First-principles data

According to rev-vdW-DF2//r2SCAN+rVV10, bis(ethylcyclopentadienyl)ruthenium adsorbed on a full inhibitor layer of octylphosphonic acid (bound by OctPO3H2 + OH* → PC8H18O3* + H2O; 0.7 per nm²) on amorphous SiO2 with a methylated surface, used as a model of SiOCH, having 2.8 Si-CH3 and 1.4 OH per square nanometer (1.45 nm² cell) (remark: not checked against measurements; one patch of a glass that a learned potential made; the slab may have a lower form) has a molecular adsorption energy (negative if bound) of -0.82 eV.
At the r2SCAN+rVV10 level, WCl5 adsorbed on a full inhibitor layer of acetic acid (bound by AcOH + NH2* → C2H3O2* + NH3; 4.3 per nm²) on amorphous Si3N4 with 4.3 NH2 and 4.3 NH per 100 Å² of surface (1.16 nm² cell) (remark: not checked against measurements; one patch of a glass that a learned potential made; the slab has a lower form) shows a molecular adsorption energy (negative if bound) of -1.04 eV.
At the RPBE//r2SCAN+rVV10 level, benzaldehyde adsorbed on bare Ru(0001) surface (1.01 nm² cell) (remark: not checked against measurements) shows a molecular adsorption energy (negative if bound) of -1.01 eV.
According to rev-vdW-DF2//r2SCAN+rVV10, bis(ethylbenzene)molybdenum adsorbed on a full inhibitor layer of (dimethylamino)trimethylsilane (bound by SiMe3(NMe2) → SiC5H14N* + ½ H2; 2.0 per nm²), less one molecule per cell, on bare W(110) surface (1.48 nm² cell) (remark: not checked against measurements; a structure isn't fully relaxed) has a molecular adsorption energy (negative if bound) of -1.96 eV.
According to r2SCAN+rVV10, acetic acid adsorbed on TiN(111) capped by 1 ML O in the next-layer N positions, with one in three O bearing H (0.93 nm² cell) (remark: not checked against measurements) has a molecular adsorption energy (negative if bound) of -0.96 eV.
At the r2SCAN+rVV10 level, MoF6 adsorbed on bare Cu(111) (0.88 nm² cell) shows a molecular adsorption energy (negative if bound) of -1.54 eV.